First-principles data

scalar-relativistic r2SCAN gives an isolated pair of neutral C and Ca atoms (lowest electronic state found, relative to the separate atoms) (remark: not checked against measurements) a pair potential V(r) at r = 0.8 Å of 66.11 eV, a pair potential V(r) at r = 0.9 Å of 37.67 eV, a pair potential V(r) at r = 1 Å of 21.71 eV, a pair potential V(r) at r = 1.1 Å of 12.74 eV, a pair potential V(r) at r = 1.2 Å of 7.553 eV and a pair potential V(r) at r = 1.3 Å of 4.386 eV. r2SCAN on r2SCAN+rVV10 geometries predicts that a surface Ni atom (bonded to 6 Al and 4 Ni, and to Si of the adsorbate; 0.1 Å below the adsorbate-free surface's top heavy atom) beside reacted trisilylamine (split into H7NSi3 (on Al and Ni) and 2 × H (on Ni)) on pristine NiAl (110) facet (coverage 1.08 per nm²) (remark: other products may be lower) has a Ni Bader charge (ground state) of -1.80 e and a Bader charge of Ni with the core hole (hole charge included) of -0.98 e. PBE0-D3(BJ)//ωB97X-D3(BJ) gives gaseous Co(NMe2)⁻ (quartet, anion of: (dimethylamido)cobalt) (remark: the doublet is spin-contaminated, so the true gap may differ much) an E_elec(S = 1/2) − E_elec(S = 3/2) of 0.46 eV. r2SCAN+rVV10 on rescaled PBEsol geometries gives the open [11-2] step on the (111) surface of cobalt disilicide (fluorite structure, unreconstructed, terrace ending in a whole Si-Co-Si layer, one layer high, from the vicinal (375) surface with terraces 9.4 Å wide, third lowest-energy edge termination in PBEsol at midway chemical potentials, whose least coordinated atom is Co with 4 neighbours, with 1 fewer Si atom per period than the crystal and its terraces would have) (remark: such dipoles came out smaller than the few measured ones) a step-induced dipole moment μ per edge repeat (μ > 0 lowers the work function) of 0.867 D. HISS predicts that substitutional Cr on the In site in bixbyite indium(III) oxide (on the In site with 6 O neighbours at a mean 2.19 Å, net spin 2 μB at charge +1 and 3 μB at charge 0, in a metastable form at charge 0) (remark: this method missed its lab check) has an E(+/0) - E_VBM of 1.56 eV and a donor ionization energy (+/0) of 1.98 eV. rev-vdW-DF2 gives the reaction AlH(CH3)2F* → AlH(CH3)F* + CH3* on Al-terminated γ-TiAl(110) (remark: this method puts whole depositions too far uphill) a reaction energy with each species adsorbed separately of -0.02 eV. DD-r2SCAN gives substitutional Ta on the Hf site in polar orthorhombic hafnia (space group Pca21, orthorhombic) (in its lowest form at each charge) (remark: the supercell may bias an open shell's anisotropy; not checked against measurements) a lowest principal value of the force dipole tensor at defect charge q = -1, Fermi level at the top of the valence band (positive when it dilates the crystal) of 0.0 eV, a middle of the three eigenvalues of the elastic dipole P, charge state q = -1, Fermi level pinned at the VBM, P > 0 for expansion of 3.7 eV and a maximum eigenvalue of the elastic dipole tensor Pij for q = -1 and EF = E_VBM (positive = expansive) of 5.7 eV. r2SCAN+rVV10//rev-vdW-DF2 predicts that splitting of chemisorbed SiI3 into adsorbed SiI2 and an iodine adatom on Si-terminated NbSi2(10-12) (remark: not checked against measurements; the surface itself rearranges) has a reaction energy with each species adsorbed separately of -0.92 eV. r2SCAN+rVV10 predicts that the band of the antisymmetric C-H stretch of CH3 bonded to N (the higher in wavenumber of 2 such; 3 modes per cell) at the reacting site after the step Si-H* + HfCp(NMe2)3 → Si-Hf(C5H5)(NMe2)2* + HNMe2 on hydrogen-terminated silicon (100)-(2×1) with one hydrogen atom at each end of every dimer (1.2 nm² cell) (remark: not checked against measurements; this method's intensities are noisy on Si and Ge, and weak ones by twofold or more; the product may have lower forms) has an IR intensity per cell with the field normal to the surface of 3.8 km/mol. HISS predicts that vacant O site in amorphous InGaZnO4 (168-atom sample no. 4) (remark: a learned potential made the glass; not checked against measurements; the highest saddle's energy is only estimated) has a migration energy for long-range transport measured from the global-minimum site, charge state +2 of 1.65 eV. DFT-r2SCAN gives Mo at the coincidence interface of Ru(0001) with Ti(0001) (one solute atom per 1.01 nm², matched at 16:13 surface cells, rotated by 13.9°, Ti strained by 2.2% and 2.2%) (remark: not checked against measurements; an idealized interface, with no sites tried inside the Ti) an impurity segregation energy from substitutional solution in bulk ruthenium, energetically most favourable site (negative if bound) of -0.12 eV. r2SCAN-D4//ωB97X-D3(BJ) predicts that the gas-phase dissociation SeHEt → SeEt + H (remark: not checked against measurements) has a BDE at 0 K of 3.16 eV.